Computed values

Q: What does r2SCAN+rVV10 give for the Rb2CuBr2Cl2(110) surface [Cmce, no. 64] (Cl-terminated, with Br beneath)?
A: The Δz of surface Cl (positive away from the slab center) is -0.07 Å.

Task: estimate the r2SCAN result for the Fe5Ga3(221) surface [Cmmm, no. 65] (Fe5Ga3-terminated, with Fe5Ga3 beneath).
Answer: Δz of surface Ga (positive away from the slab center) 0.25 Å and Δz of surface Fe (positive away from the slab center) -0.11 Å

Task: estimate the r2SCAN+rVV10 result for the (10-1) surface of AuCrTe4 [P2/m] (ending in half a plane of Cr over Te).
Answer: Δz of surface Cr (positive away from the slab center) -2.57 Å

Task: estimate the r2SCAN result for the Zr5AgSb3(10-10) surface [P63/mcm, no. 193] (Sb-terminated, with Zr beneath).
Answer: Δz of surface Sb (positive away from the slab center) 0.08 Å

Task: estimate the r2SCAN result for the (001) surface of tetragonal BaO2 [I4/mmm] (ending in O over Ba).
Answer: Δz of surface O (positive away from the slab center) 0.00 Å

Q: What does r2SCAN give for the (0001) surface of Sc4N3 [R-3m] (ending in Sc over N)?
A: The Δz of surface Sc (positive away from the slab center) is 0.01 Å.

Q: What does r2SCAN give for the Sc3AsSe2(011) surface [Immm, no. 71] (terminated by a half-occupied layer of Sc, with Se, Sc and As beneath)?
A: The Δz of surface Sc (positive away from the slab center) is -0.42 Å.

Task: estimate the r2SCAN result for the Ti2In5(110) surface [P4/mbm, no. 127] (TiIn2-terminated, with 2 In beneath).
Answer: Δz of surface In (positive away from the slab center) 0.21 Å and Δz of surface Ti (positive away from the slab center) -0.16 Å

Q: What does r2SCAN give for the AgCuNi2F8(010) surface [Cmmm, no. 65] (F-terminated, with F and AgCuNi2F4 beneath)?
A: The Δz of surface F (positive away from the slab center) is -0.05 Å.

Task: estimate the r2SCAN+rVV10 result for the RbYS2(0001) surface [R-3m, no. 166] (terminated by a half-occupied layer of Rb, with S beneath).
Answer: Δz of surface Rb (positive away from the slab center) -0.32 Å

Task: estimate the r2SCAN result for the TiNiSi-type LaPtSn(100) surface [Pnma, no. 62] (La-terminated, with Sn beneath).
Answer: Δz of surface La (positive away from the slab center) -0.34 Å

Q: What does r2SCAN give for the Y2CoRu3(10-11) surface [R-3m, no. 166] (terminated by a half-occupied layer of Ru, with Y beneath)?
A: The Δz of surface Ru (positive away from the slab center) is -0.33 Å.